Simulation summary

crystal  symmetry  theory  result
Ti3TaC2N2  R-3m  r²SCAN  reflectance trough wavelength 440 nm; reflectance R(λ_dip) 28 %
LaVGe  P4/nmm  r²SCAN  average volume per atom 22.6 A^3/atom